When a dilute Cu solute in ReCoB in Pnma is calculated with r²SCAN, the copper heat of solution is 0.82 eV, the heat of solution of copper at its solubility limit is 0.82 eV, the Cu impurity relaxation volume Ω_rel is -1.7 Å^3 and the ΔH_sol(saturation) − ΔH_sol(elemental reference) is 0.00 eV. When the (001) surface of Zn₂Rh₃Ti in #129 (sites: 2) is calculated with the study of adsorption in the RPA (on RPBE's orbitals and structures), the energy of on-top CO relative to the most favourable alternative site in the random-phase approximation is -0.20 eV.